First-principles data

Formula  Case  Method  Remark  Result
the aqueous equilibrium [Ni(H2O)6]²⁺ + C4H5NO4²⁻ ⇌ [Ni(C4H5NO4)(H2O)3] + 3 H2O  ligand, in any protonation state: L-aspartate  ωB97M-V/C-PCM//B3LYP-D4 with no outer waters  the same calculation in ωB97M-V/SMD missed its lab check  log K for binding at 25 °C 29.9
aqueous-phase ligand substitution step [Fe(NH3)2(H2O)4]²⁺ + NH3 ⇄ [Fe(NH3)3(H2O)3]²⁺ + H2O  -  r²SCAN-D4/SMD//B3LYP-D4 with no outer waters  the same calculation in ωB97M-V/SMD missed its lab check; the method's mean absolute error on like measurements is 8.8 log units  log K for binding at 25 °C 3.8
the aqueous equilibrium [In(H2O)6]³⁺ + C5HF6O2⁻ ⇌ [In(C5HF6O2)(H2O)4]²⁺ + 2 H2O  ligand, in any protonation state: hexafluoroacetylacetonate  r²SCAN-D4/SMD//B3LYP-D4 with no outer waters  the same calculation in ωB97M-V/SMD missed its lab check; the method's mean absolute error on like measurements is 8.8 log units  log K for binding at 25 °C 7.5
complex formation equilibrium [In(H2O)6]³⁺ + C3H2O4²⁻ ⇄ [In(C3H2O4)(H2O)4]⁺ + 2 H2O in aqueous medium  ligand, in any protonation state: malonate  ωB97M-V/SMD//B3LYP-D4 with 12 explicit outer waters  this method missed its lab check; the method's mean absolute error on like measurements is 1.8 log units  log K for binding at 25 °C 8.6; ΔG°_rxn(25 °C) -48.8 kJ mol⁻¹